First-principles data

Crystal	Symmetry	System	Theory	V/N [A^3/atom]
Zr2SSeTe2	Imm2	-	MACE-MPA-0 (machine-learned potential)	29.7
monoclinic S₃SeTe₃Y₄	#5	-	vdW-DF-cx	27.5
rhombohedral AsO₃Sc	#160	-	SCAN	14.5
orthorhombic Al₂B₄N₃P₃	#21	-	r2SCAN meta-GGA	10.5
CuAu-ordered InGaSb2	P-4m2	1 + 1 superlattice	r2SCAN meta-GGA	32.0
MgGeN2	R3m	-0.5% uniaxial strain along [0001]	HSE06 hybrid DFT	11.8
hexagonal CePPd	#194	-	r2SCAN meta-GGA	20.3
tetragonal CN₂Nb₂Ti	#139	-	DFT (PBEsol)	10.4
hexagonal FeMn	#187	-	PET-OMAD-S (machine-learned potential)	10.0
ZnC4H4Se2S2	C2	-	r2SCAN meta-GGA	17.8
rhombohedral CGeV₂	#160	-	r2SCAN meta-GGA	11.7
tetragonal AgGeO₄Sc	#82	-	DFT (PBEsol)	16.0